DFT results

formula; space group; system; theory; remark; result
SrAcAl3O7; Cmm2; -; r2SCAN meta-GGA; -; "average second-order on-site IFC of Sr atoms 115 N/m; average second-order on-site IFC of Al atoms 462 N/m; average second-order on-site IFC of Ac atoms 190 N/m; average second-order on-site IFC of O atoms 246 N/m"
KPrF4; Pnma; at 300 K; r2SCAN meta-GGA; -; "lattice thermal conductivity along the a axis within a single 100 nm grain 1.9 W/mK; phonon thermal conductivity in the b direction inside one 100 nm grain 3.3 W/mK; c-axis κ_ph within one 100 nm crystallite 1.2 W/mK"
Li(NH3)B3H8; Cc; -; r2SCAN+rVV10; -; "largest phonon frequency in the Brillouin zone 3555 cm^-1; highest zone-centre LO frequency 3555 cm^-1; mean phonon frequency 1162 cm^-1; Debye temperature from the mean lattice vibrational frequency 2228 K; width of the largest phonon bandgap 867 cm^-1; zero-point vibrational energy 216.0 meV per atom"
AgGeF6; P-1; -; r2SCAN and HSE06; -; static dielectric constant κ 6.0
K2B12H12; Fm-3; -; HSE06 hybrid DFT; -; "electronic part of the relative permittivity (ε_el) 2.53; refractive index (RI) 1.59; n_max − n_min 0.000; electronic zero-frequency reflectivity R(0) 0.052; clamped-ion polarisability 23.7 Å³ per formula unit"
Ag2CdSnSe4; I-42m; hole transport; r2SCAN with spin–orbit coupling; The undoped crystal's own electrons and holes change the coefficient by 10 μV/K or more up to 10¹⁸ per cm³ at 300 K, up to 10¹⁹ at 600 K and up to 10²⁰ at 900 K, and the second set's often at heavier doping and lower temperature too. Those values, of which some even have their sign reversed, hang on the gap, and on giving electrons and holes the same relaxation time. r2SCAN usually makes a gap too narrow. HSE06 gives these bands a gap of 0.65 eV; "largest ratio of power factor to scattering time at room temperature 12 ×10¹⁰ W/(m K² s); largest ratio of power factor to scattering time at 600 K 38 ×10¹⁰ W/(m K² s); largest ratio of power factor to scattering time at 900 K 62 ×10¹⁰ W/(m K² s)"
LiScO2; I41/amd; electrons; HSE06 with spin–orbit coupling; -; "largest ratio of power factor to scattering time at room temperature 8.6 ×10¹⁰ W/(m K² s); largest ratio of power factor to scattering time at 600 K 26 ×10¹⁰ W/(m K² s); largest ratio of power factor to scattering time at 900 K 50 ×10¹⁰ W/(m K² s)"
Na2TeBr6; R-3; -; r2SCAN+rVV10; -; "Na root mean square displacement (1D RMSD) at 0 K 0.079 Å; Te root mean square displacement (1D RMSD) at 0 K 0.041 Å; Br root mean square displacement (1D RMSD) at 0 K 0.055 Å"
Na2Ti3O7; P21/m; -; r2SCAN meta-GGA; -; "electron–LO-phonon coupling constant α_e 8.02; average longitudinal optical (LO) phonon energy 72 meV"
Ag2HgGeSeS3; Cm; -; r2SCAN meta-GGA; without LO-TO splitting; highest phonon wavenumber at q = 0 (without LO–TO splitting) 367 cm^-1
KNaSe; Pnma; hole transport; r2SCAN with spin–orbit coupling; -; "thermopower at room temperature for a doping level of 1e+18 cm⁻³ 599 μV K⁻¹; thermopower at room temperature for a doping level of 1e+19 cm⁻³ 402 μV K⁻¹; thermopower at room temperature for a doping level of 1e+20 cm⁻³ 222 μV K⁻¹; thermopower at room temperature for a doping level of 1e+21 cm⁻³ 81 μV K⁻¹"
LaZnPO; R-3m; at 600 K; r2SCAN meta-GGA; -; "frequency ω at which the normalized cumulative κ_L of 100 nm grains reaches 50% 72 cm^-1; frequency ω at which the normalized cumulative κ_L of 100 nm grains reaches 90% 133 cm^-1"
CaAg8Zn4; I4/mmm; -; r2SCAN meta-GGA; -; "plasma energy ħω_p 6.7 eV; root-mean-square Fermi velocity 0.97 ×10⁶ m/s; ħω_ln 11 meV; α²F(ω)/ω-weighted RMS phonon energy 13 meV; λ⟨(ħω)²⟩ 57 meV²; phonon energy at which the cumulative electron-phonon coupling λ(ω) reaches half its total 12 meV"
ZnSnSbP; Cc; -; r2SCAN with spin–orbit coupling; The undoped crystal's own electrons and holes change the coefficient by 10 μV/K or more up to 10¹⁸ per cm³ at 600 K and up to 10¹⁹ at 900 K, and the second set's often at heavier doping and lower temperature too. Those values hang on the gap, and on giving electrons and holes the same relaxation time. r2SCAN usually makes a gap too narrow. HSE06 gives these bands a gap of 0.91 eV; "number density of carriers of each sign without doping at room temperature 7.6e+13 per cm³; number density of carriers of each sign without doping at 600 K 6.9e+16 per cm³; number density of carriers of each sign without doping at 900 K 1.1e+18 per cm³"
BaSi(PO4)2; C2/m; at 600 kelvin; r2SCAN meta-GGA; -; "median mean free path of heat-carrying phonons 2.3 nm; median heat-carrier speed 3.1 km/s; median lifetime of heat-carrying phonons 0.69 ps"
CaIr2Ge2; I4/mmm; -; r2SCAN meta-GGA; -; "a-axis resistivity at room temperature 20 μΩ cm; c-axis resistivity at room temperature 11 μΩ cm"
Ba2Cu2ZrS5; C2/m; electrons; r2SCAN with spin–orbit coupling; The undoped crystal's own electrons and holes change the coefficient by 10 μV/K or more up to 10¹⁹ per cm³ at 600 K and up to 10²⁰ at 900 K, and the second set's often at heavier doping and lower temperature too. Those values hang on the gap, and on giving electrons and holes the same relaxation time. r2SCAN usually makes a gap too narrow. HSE06 gives these bands a gap of 0.95 eV; "thermopower at 600 K for a doping level of 1e+18 cm⁻³ -139 μV K⁻¹; thermopower at 600 K for a doping level of 1e+19 cm⁻³ -330 μV K⁻¹; thermopower at 600 K for a doping level of 1e+20 cm⁻³ -207 μV K⁻¹; thermopower at 600 K for a doping level of 1e+21 cm⁻³ -60 μV K⁻¹"
CaGa2P2; P63/mmc; at 300 K; r2SCAN meta-GGA; -; "median mean free path of heat-carrying phonons 48 nm; median heat-carrier speed 3.0 km/s; median lifetime of heat-carrying phonons 16 ps"
NaBa3SbO6; R-3c; -; r2SCAN meta-GGA; -; "shortest Sb–O bond length 2.02 Å; shortest Na–O bond length 2.44 Å; shortest Ba–O bond length 2.68 Å"
ZnMnTe2; P-4m2; -; r2SCAN+rVV10; -; "ΔE_hull 21 meV per atom; atomization energy per atom 3.07 eV/atom; density ρ 5.30 g/cm3; ΔH_f (incl. SOC) -0.520 eV/atom"
Bi2SeS2; Immm; -; HSE06 hybrid DFT; -; "electronic part of the relative permittivity (ε_el) 14.0; refractive index (RI) 3.74; n_max − n_min 0.530; electronic zero-frequency reflectivity R(0) 0.334; clamped-ion polarisability 28.6 Å³ per formula unit"
CuGa2AsS2; I-4m2; -; r2SCAN meta-GGA; -; average longitudinal optical (LO) phonon energy 37 meV
delafossite AgAlO2; R-3m; Al 2p3/2 level; HSE06 hybrid DFT; -; binding energy relative to the valence band maximum 71.76 eV
ZrTeO5; C2/c; at 300 kelvin; r2SCAN meta-GGA; -; "κ_lat 14 W/mK; lattice contribution to thermal conductivity in the isotopically pure limit 14 W/mK; phonon thermal conductivity κ_ph in grains of size 100 nm 9.4 W/mK; phonon thermal diffusivity 5.9 mm²/s; isochoric volumetric heat capacity 2.40 MJ/(m³ K); heat-capacity-weighted relative anharmonic linewidth (% of phonon frequency) 1.6"